Ta2CuAl (P4/mmm) | EAM (force field) (remark: doubtful: it relaxed to a cell whose proportions differ from the given one's by over 8%) | elastic stiffness constant C11: 256.8 GPa | elastic stiffness constant C12: 39.32 GPa | elastic stiffness constant C13: 110.6 GPa | elastic stiffness constant C33: 166.0 GPa | elastic stiffness constant C44: 49.47 GPa
V2BaH2 (P-3m1) | MACE-MPA-0 (machine-learned potential) | elastic stiffness constant C11: 61.03 GPa | elastic stiffness constant C12: 52.13 GPa | elastic stiffness constant C13: 41.05 GPa | elastic stiffness constant C33: 53.94 GPa | elastic stiffness constant C44: 10.51 GPa
IrAu (Pm-3m) | DFT-PBEsol (remark: doubtful: the cell is unstable against strain in DFT) | elastic stiffness constant C11: 189.4 GPa | elastic stiffness constant C12: 301.3 GPa | elastic stiffness constant C44: 158.4 GPa
TiMoC (P3m1) | DFT-PBEsol (remark: doubtful: the cell is unstable against strain in DFT) | elastic stiffness constant C11: 423.5 GPa | elastic stiffness constant C12: 160.4 GPa | elastic stiffness constant C13: 123.1 GPa | elastic stiffness constant C33: 415.5 GPa | elastic stiffness constant C44: 5.96 GPa
Pb (I41/amd) | DFT-r2SCAN (remark: doubtful: the cell is unstable against strain in DFT) | elastic stiffness constant C11: -8.39 GPa | elastic stiffness constant C12: 114.6 GPa | elastic stiffness constant C13: 26.12 GPa | elastic stiffness constant C33: 74.43 GPa | elastic stiffness constant C44: 6.82 GPa
CuNb (I4_1/amd) | PET-MAD-S 1.6 (machine-learned potential) | elastic stiffness constant C11: 172.4 GPa | elastic stiffness constant C12: 222.9 GPa | elastic stiffness constant C13: 95.16 GPa | elastic stiffness constant C33: 237.6 GPa | elastic stiffness constant C44: 35.34 GPa
Zn3Au (Fm-3m) | PET-OMAD-S (machine-learned potential) (remark: doubtful: the cell is unstable against strain in DFT) | elastic stiffness constant C11: 92.48 GPa | elastic stiffness constant C12: 118.2 GPa | elastic stiffness constant C44: 40.84 GPa
Zn2SrSb2 (P-3m1) | DFT-PBEsol (remark: doubtful: the cell is unstable against strain in DFT) | elastic stiffness constant C11: 89.57 GPa | elastic stiffness constant C12: 33.56 GPa | elastic stiffness constant C13: 28.27 GPa | elastic stiffness constant C33: 73.72 GPa | elastic stiffness constant C44: -17.63 GPa
NaNCO (R3m), biaxial ε∥ = -1.2%, (0001) plane | DFT-PBEsol | elastic stiffness constant C11: 37.62 GPa | elastic stiffness constant C12: 14.83 GPa | elastic stiffness constant C13: 22.11 GPa | elastic stiffness constant C33: 97.78 GPa | elastic stiffness constant C44: -0.43 GPa
V (Im-3m) | DFT-PBE | elastic stiffness constant C11: 272.1 GPa | elastic stiffness constant C12: 141.7 GPa | elastic stiffness constant C44: 30.38 GPa | νH: 0.396 | longitudinal sound velocity vl (polycrystalline): 6.198 km/s | polycrystalline transverse sound velocity: 2.574 km/s [experimental value: C11 231.32 GPa (cubic, single crystal, 100 K), C12 118.7 GPa (bcc, single crystal, 298 K), C44 43 GPa (single crystal, 300 K), Poisson's ratio 0.365 (bcc), longitudinal speed of sound 6 km/s (polycrystal, 293 K), transverse speed of sound 2.78 km/s (polycrystal, 293 K)]
TiWRuAl (F-43m) | PET-MAD-S 1.6 (machine-learned potential) | elastic stiffness constant C11: 183.0 GPa | elastic stiffness constant C12: 191.2 GPa | elastic stiffness constant C44: 84.21 GPa
NbTiC (R3m) | MACE-MPA-0 (machine-learned potential) | elastic stiffness constant C11: 325.8 GPa | elastic stiffness constant C12: 141.2 GPa | elastic stiffness constant C13: 86.13 GPa | elastic stiffness constant C33: 235.7 GPa | elastic stiffness constant C44: 1.37 GPa
In2BP2As (I-4m2) | PET-OMat-S (machine-learned potential) | elastic stiffness constant C11: 106.0 GPa | elastic stiffness constant C12: 45.68 GPa | elastic stiffness constant C13: 58.00 GPa | elastic stiffness constant C33: 125.5 GPa | elastic stiffness constant C44: -4.50 GPa
AlRuN2 (P-4m2) | MACE-MPA-0 (machine-learned potential) (remark: doubtful: it relaxed to a cell whose proportions differ from the given one's by over 8%) | elastic stiffness constant C11: 148.4 GPa | elastic stiffness constant C12: 71.72 GPa | elastic stiffness constant C13: 105.3 GPa | elastic stiffness constant C33: 164.7 GPa | elastic stiffness constant C44: -1.74 GPa
TiAgIrRu (P3m1) | PET-MAD-S 1.6 (machine-learned potential) | elastic stiffness constant C11: 261.3 GPa | elastic stiffness constant C12: 133.1 GPa | elastic stiffness constant C13: 138.9 GPa | elastic stiffness constant C33: 276.4 GPa | elastic stiffness constant C44: -26.53 GPa
AlPbGeH (P3m1) | PET-OMAD-S (machine-learned potential) | elastic stiffness constant C11: 53.60 GPa | elastic stiffness constant C12: 91.06 GPa | elastic stiffness constant C13: 38.10 GPa | elastic stiffness constant C33: 31.59 GPa | elastic stiffness constant C44: 17.21 GPa
Mg2La (Fd-3m) | PET-OMAD-S (machine-learned potential) | elastic stiffness constant C11: 54.40 GPa | elastic stiffness constant C12: 24.48 GPa | elastic stiffness constant C44: -0.90 GPa
TiPd2 (I4/mmm) | DFT-PBEsol (remark: doubtful: the cell is unstable against strain in DFT) | elastic stiffness constant C11: 183.6 GPa | elastic stiffness constant C12: 223.4 GPa | elastic stiffness constant C13: 149.8 GPa | elastic stiffness constant C33: 256.8 GPa | elastic stiffness constant C44: 77.76 GPa
NiLiBC (P4/nmm) | DFT-r2SCAN (remark: doubtful: the cell is unstable against strain in DFT) | elastic stiffness constant C11: 60.08 GPa | elastic stiffness constant C12: 110.8 GPa | elastic stiffness constant C13: 74.68 GPa | elastic stiffness constant C33: 110.4 GPa | elastic stiffness constant C44: -72.95 GPa
TiTaSi (P3m1) | PET-OMAD-S (machine-learned potential) (remark: doubtful: the cell is unstable against strain in DFT) | elastic stiffness constant C11: 175.6 GPa | elastic stiffness constant C12: 126.3 GPa | elastic stiffness constant C13: 124.0 GPa | elastic stiffness constant C33: 289.1 GPa | elastic stiffness constant C44: 40.62 GPa
Al4WTa (P4/mmm) | DFT-PBEsol (remark: doubtful: the cell is unstable against strain in DFT) | elastic stiffness constant C11: 114.8 GPa | elastic stiffness constant C12: 204.4 GPa | elastic stiffness constant C13: 119.0 GPa | elastic stiffness constant C33: 203.6 GPa | elastic stiffness constant C44: 127.4 GPa
W2TaMo (P4mm) | SevenNet-0 (machine-learned potential) | elastic stiffness constant C11: 281.4 GPa | elastic stiffness constant C12: 218.3 GPa | elastic stiffness constant C13: 190.8 GPa | elastic stiffness constant C33: 253.3 GPa | elastic stiffness constant C44: -1.06 GPa
NiCu2Pt (F-43m) | EAM (force field) (remark: doubtful: the cell is unstable against strain in DFT) | elastic stiffness constant C11: 151.6 GPa | elastic stiffness constant C12: 156.6 GPa | elastic stiffness constant C44: 97.87 GPa
boron nitride (P-6m2), biaxial ε∥ = -3%, (0001) plane | rev-vdW-DF2 | elastic stiffness constant C11: 1069 GPa | elastic stiffness constant C12: 330.0 GPa | elastic stiffness constant C13: 17.41 GPa | elastic stiffness constant C33: 37.30 GPa | elastic stiffness constant C44: -13.08 GPa
Ag2CuCo (Fm-3m) | PET-OMat-S (machine-learned potential) | elastic stiffness constant C11: 106.9 GPa | elastic stiffness constant C12: 109.2 GPa | elastic stiffness constant C44: 71.54 GPa
SrCP2 (R-3m) | PET-OMat-S (machine-learned potential) | elastic stiffness constant C11: 30.17 GPa | elastic stiffness constant C12: 20.96 GPa | elastic stiffness constant C13: 21.67 GPa | elastic stiffness constant C33: 40.23 GPa | elastic stiffness constant C44: 0.42 GPa
Ga2Al (Fm-3m) | DFT-PBEsol | elastic stiffness constant C11: 61.68 GPa | elastic stiffness constant C12: 56.73 GPa | elastic stiffness constant C44: -3.04 GPa | Drude ħω_p (rms average over x, y and z): 9.523 eV | directionally averaged resistivity–mean free path product: 7.482 10⁻¹⁶ Ω m²
CuScO2 (R-3m) | DFT-PBEsol (remark: doubtful: the cell is unstable against strain in DFT) | elastic stiffness constant C11: 294.8 GPa | elastic stiffness constant C12: 152.2 GPa | elastic stiffness constant C13: 104.1 GPa | elastic stiffness constant C33: 162.2 GPa | elastic stiffness constant C44: -61.17 GPa
Ga2LiGe (Fm-3m) | PET-MAD-S 1.6 (machine-learned potential) (remark: doubtful: the cell is unstable against strain in DFT) | elastic stiffness constant C11: 29.17 GPa | elastic stiffness constant C12: 52.59 GPa | elastic stiffness constant C44: 11.70 GPa
lithium azide (R-3m) | DFT-PBEsol (remark: doubtful: the cell is unstable against strain in DFT) | elastic stiffness constant C11: 58.29 GPa | elastic stiffness constant C12: 19.12 GPa | elastic stiffness constant C13: 17.55 GPa | elastic stiffness constant C33: 165.7 GPa | elastic stiffness constant C44: -15.61 GPa
Cu2MoTi (P4mm) | DFT-PBEsol (remark: doubtful: the cell is unstable against strain in DFT) | elastic stiffness constant C11: 148.6 GPa | elastic stiffness constant C12: 240.5 GPa | elastic stiffness constant C13: 132.1 GPa | elastic stiffness constant C33: 290.3 GPa | elastic stiffness constant C44: 59.98 GPa
elemental lithium (Fm-3m) | SevenNet-l3i5 (machine-learned potential) | elastic stiffness constant C11: 11.35 GPa | elastic stiffness constant C12: 13.07 GPa | elastic stiffness constant C44: 8.19 GPa